Q: What does MACE-MPA-0 (machine-learned potential) give for Fe4CoGa (space group Cm)?
A: The Debye temperature ΘD from the average sound velocity is 458.4 K.

Task: estimate the r²SCAN result for YSi (space group P21/m).
Answer: Debye temperature ΘD from the average sound velocity 467.1 K